First-principles data

## rhombohedral CeRb<sub>2</sub>Te<sub>3</sub>O<sub>12</sub> (R-3m)
HSE06 results
computed least direct gap: 3.43 eV
computed band gap with spin-orbit coupling: 3.40 eV
computed least direct gap with spin-orbit coupling: 3.40 eV

## monoclinic PmCeLi<sub>2</sub>Se<sub>4</sub> (P2/m)
HSE06 results
remark: 4f levels left out
computed least direct gap: 2.34 eV

## tetragonal PaFr<sub>3</sub>F<sub>8</sub> (I4/mmm)
HSE06 results
computed least direct gap: 6.73 eV
computed band gap with spin-orbit coupling: 6.35 eV
computed least direct gap with spin-orbit coupling: 6.37 eV

## hexagonal CdCs<sub>6</sub>S<sub>4</sub> (P6<sub>3</sub>mc)
r2SCAN+rVV10 results
computed least direct gap: 2.11 eV

## orthorhombic Sn<sub>2</sub>BaO<sub>3</sub> (Pnna)
r2SCAN results
computed least direct gap: 1.49 eV
computed band gap with spin-orbit coupling: 1.12 eV

## orthorhombic U<sub>2</sub>Cs<sub>2</sub>Te<sub>5</sub> (Cmce)
HSE06 results
computed least direct gap: 0.62 eV

## tetragonal PaRb<sub>2</sub>I<sub>5</sub>Br (I4mm)
HSE06 results
computed least direct gap: 3.23 eV

## CaYb(CN2)Br2 (Cm)
HSE06 results
computed least direct gap: 3.14 eV
computed band gap with spin-orbit coupling: 2.47 eV
computed least direct gap with spin-orbit coupling: 2.51 eV

## orthorhombic Lu<sub>2</sub>EuO<sub>4</sub> (Pnma)
HSE06 results
computed least direct gap: 2.06 eV

## rhombohedral RhRaF<sub>6</sub> (R-3m)
HSE06 results
computed least direct gap: 2.23 eV

## C10H11NO3S (P-1)
HSE06 results
computed least direct gap: 4.52 eV
computed band gap with spin-orbit coupling: 4.50 eV

## monoclinic PuU<sub>2</sub>Rb<sub>2</sub>S<sub>6</sub> (C2/m)
HSE06 results
computed least direct gap: 0.58 eV

## monoclinic Sm<sub>3</sub>SbO<sub>3</sub> (C2/m)
HSE06 results
remark: 4f levels left out
computed least direct gap: 1.46 eV
computed band gap with spin-orbit coupling: 1.02 eV
computed least direct gap with spin-orbit coupling: 1.45 eV

## trigonal SrSiTeO<sub>6</sub> (P312)
HSE06 results
computed least direct gap: 5.60 eV
computed band gap with spin-orbit coupling: 5.42 eV
computed least direct gap with spin-orbit coupling: 5.60 eV

## RbAuF4 (I4/mcm)
r2SCAN results
computed least direct gap: 3.05 eV
computed band gap with spin-orbit coupling: 2.90 eV

## monoclinic ScCeRb<sub>2</sub>Se<sub>4</sub> (P2/m)
r2SCAN+rVV10 results
computed least direct gap: 0.53 eV